* monoclinic ordered Hf₀.₅Ti₀.₅SiO₄ (Cm, monoclinic), neutral vacancy on the O sublattice (site 3 of 8), 36-atom cell: r²SCAN0 computed E_LUMO − E_HOMO 2.037 eV, total magnetization of the cell 2 μ_B